DFT results

- LiSeAsS (Cm), +1% biaxial strain in the (100) plane: LDA onset energy of strong light absorption (abs. coeff. 10/μm) 0.554 eV, R at 589 nm 50.98 %, index of refraction at 589 nm 2.511, imaginary part of the refractive index at 589 nm 2.857, index of refraction at 193 nm 2.028, imaginary part of the refractive index at 193 nm 1.807